DFT results

Compound, System, Theory, Remark, Log10 of the desorption rate constant in s⁻¹ (200 °C), Log10 of the desorption rate constant in s⁻¹ (300 °C), Log10 of the desorption rate constant in s⁻¹ (400 °C)
Al(acac)Cl2 adsorbed on Al/Cu-terminated θ-CuAl2(101), acac: acetylacetonate, detailed balance with unit sticking on r²SCAN+rVV10//rev-vdW-DF2, "the same calculation in rev-vdW-DF2 missed its lab check on binding energies; some starts fell apart, so it may be short-lived", 6.8, 9.0, 10.5